Simulation summary

the reaction H2O* → OH* + H* on Ir(111) precovered with 2.9 CH2CHCH2 per nm² (1.03 nm² cell) was studied in rev-vdW-DF2 (remark: this method missed its lab check on clean surfaces' barriers; any barrier to entering the layer is left out), where its TS energy vs. gas-phase reactant equals 0.25 eV.
the reaction Rh(cod)(Cp)* → Rh(Cp)* + cod* on Rh(111) precovered with 5.1 H per nm² (1.57 nm² cell, cod: 1,5-cyclooctadiene) was studied in RPBE//rev-vdW-DF2 (remark: any barrier to entering the layer is left out; DFT didn't follow the whole path), where its TS energy vs. gas-phase reactant equals 2.26 eV.
Within rev-vdW-DF2, the decomposition of CH<sub>3</sub>OH* to CH<sub>3</sub>O* + H* over Mo(321) in the presence of coadsorbed cyclopentadienyl (Cp) at 2.4 nm⁻² (1.67 nm² cell) (remark: this method missed its lab check on clean surfaces' barriers; the layer has a lower arrangement that the search missed; any barrier to entering the layer is left out) is found to have a TS energy vs. gas-phase reactant of -0.39 eV.
the reaction Ru(CH2CHCHCH2)(PhEt)* → Ru(PhEt)* + CH2CHCHCH2* on Ru(0001) precovered with 7.5 NH per nm² (1.59 nm² cell, PhEt: ethylbenzene) was studied in optB88-vdW//rev-vdW-DF2 (remark: the same calculation in rev-vdW-DF2 missed its lab check on clean surfaces' barriers; the layer has a lower arrangement that the search missed; the barrier may be far too high, as the path may not begin at the reactant's lowest pose; a lower path may have been missed; only an estimate, as no saddle converged), where its TS energy vs. gas-phase reactant equals 0.18 eV.
Within optB88-vdW//rev-vdW-DF2, the reaction AlH3(N(CH3)3)* → AlH2(N(CH3)3)* + H* on Al-terminated θ-CuAl2(001) precovered with 2.2 hfac per nm² (1.83 nm² cell, hfac: hexafluoroacetylacetonate) (remark: the same calculation in rev-vdW-DF2 missed its lab check on clean surfaces' barriers; the layer has a lower arrangement that the search missed; counts from the reactant's rearranged layer; the top may be too high, as its layer is in a higher form than the reactant's; the search may have missed a lower arrangement of the layer) is found to have a TS energy vs. gas-phase reactant of -1.66 eV.